Computed values

* amorphous GaZnO_x (Ga/Zn = 2/1), Ga atom (bonded to 4 O; 3.15 Å from the defect) at interstitial H (charge -1; as H on metal; nearest metals Ga at 1.5 Å, Ga at 2.5 Å, Ga at 2.8 Å, Ga at 3.0 Å and Ga at 3.1 Å): DFT-r2SCAN (remark: such values missed their lab check; a learned potential made the glass; usually not the lowest form at this charge) ⁷¹Ga quadrupole coupling constant (C_Q) 17.2 MHz, asymmetry parameter of the nuclear quadrupole interaction 0.85
* amorphous GaZnO_x (Ga/Zn = 5/1), Ga atom (bonded to 4 O; 2.97 Å from the defect) at an O vacancy with one H 4.0 Å away (charge +1; as H on metal; the missing O was bonded to 3 Ga; the metals nearest to the vacant site are Ga at 1.7 Å, Ga at 2.1 Å, Ga at 2.4 Å, Ga at 3.0 Å and Ga at 3.4 Å): DFT-r2SCAN (remark: such values missed their lab check; a learned potential made the glass; includes a lasting rearrangement of the glass) ⁷¹Ga quadrupole coupling constant (C_Q) 40.8 MHz, asymmetry parameter of the nuclear quadrupole interaction 0.34
* amorphous In-Ga oxide (In:Ga = 1:5), Ga atom (neighbours O at 1.93, 1.94, 1.98 and 1.99 Å; H at 1.58 Å; nearest metal Ga at 2.85 Å; 1.58 Å from the defect) at interstitial H (charge -1; as H on metal; nearest metals Ga at 1.6 Å, Ga at 2.1 Å, In at 2.9 Å, Ga at 3.0 Å and Ga at 3.0 Å): DFT-r2SCAN (remark: such values missed their lab check; a learned potential made the glass; usually not the lowest form at this charge) ⁷¹Ga quadrupole coupling constant (C_Q) 11.8 MHz, asymmetry parameter of the nuclear quadrupole interaction 0.85
* amorphous In-Ga-Zn-O (In:Ga:Zn = 1:4:1), Ga atom (bonded to 5 O; 2.80 Å from the defect) at interstitial H (charge -1; as H on metal; nearest metals Ga at 1.7 Å, Zn at 1.8 Å, Ga at 2.8 Å, Ga at 3.0 Å and Ga at 3.1 Å): LAK on r²SCAN geometries (remark: such values missed their lab check; a learned potential made the glass; usually not the lowest form at this charge) ⁷¹Ga quadrupole coupling constant (C_Q) -14.7 MHz